First-principles data

crystal & space group & functional & r2SCAN electronic dielectric constant \\
\hline
La2GeI2 & #164 & DFT (r2SCAN) & 10.48 \\